Calculated properties

1. ordered Hf0.5Zr0.5O2 in Pc, No. 7, v_O-Y_Zr complex, polar orthorhombic phase, Hf and Zr in alternate (001) planes, charge 0, spin 1/2, on the O site with 1 Hf and 2 Zr at a mean 2.11 Å, about C1 symmetry, nucleus: Zr with 6 O at 2.01 to 2.25 Å, 3.59 Å from the atom with the most spin: PBEsol on HSE06 geometries (remark: the isotropic part is numerically unsure by about 3 MHz; the isotropic part lacks core polarization) isotropic ⁹¹Zr HFCC -38.7 MHz
2. zircon (ZrSiO4), H_i-H_i complex, charge +1, spin 1/2, about C1 symmetry, nucleus: Zr with 8 O at 2.16 to 2.49 Å, with the most spin: DD-PBE0 on HSE06 geometries (remark: hardly checked against measurements for such a metal; this charge is never the stable one; much of the isotropic part may be the PAW potential's error; the isotropic part is numerically unsure by about 3 MHz; the orbital term is left out, and may be large; the isotropic part lacks core polarization) isotropic ⁹¹Zr HFCC 177 MHz
3. monoclinic ZrO2, H_i-Al_Zr complex, charge -1, spin 1/2, about C1 symmetry, nucleus: Zr with 7 O at 2.08 to 2.41 Å, with the most spin: r2SCAN on HSE06 geometries (remark: hardly checked against measurements for such a metal; this charge is never the stable one; much of the isotropic part may be the PAW potential's error; the isotropic part is numerically unsure by about 3 MHz; the orbital term is left out, and may be large; the isotropic part lacks core polarization; in a test radical the isotropic part was over 25% off the all-electron value) isotropic ⁹¹Zr HFCC 51.9 MHz
4. alpha-Al2O3 in R-3c, No. 167, Zr_Al-Zr_Al complex, charge -1, spin 1/2, about Ci symmetry, nucleus: Zr with 6 O at 2.07 to 2.23 Å, part of the defect and with the most spin, mean of 2 alike: DD-PBE0 on HSE06 geometries (remark: hardly checked against measurements for such a metal; much of the isotropic part may be the PAW potential's error; the isotropic part is numerically unsure by about 3 MHz; the orbital term is left out, and may be large; the isotropic part lacks core polarization) isotropic ⁹¹Zr HFCC 34.8 MHz
5. HfO2 in Pca2_1, No. 29, Zr_Hf-La_Hf complex, charge 0, spin 1/2, about C1 symmetry, nucleus: Zr with 7 O at 1.98 to 2.31 Å, part of the defect, 3.69 Å from the atom with the most spin: DD-PBE0 on HSE06 geometries (remark: a lower, rearranged state exists; the isotropic part is numerically unsure by about 3 MHz; the electron may be partly the host's own; the isotropic part lacks core polarization) isotropic ⁹¹Zr HFCC 0.10 MHz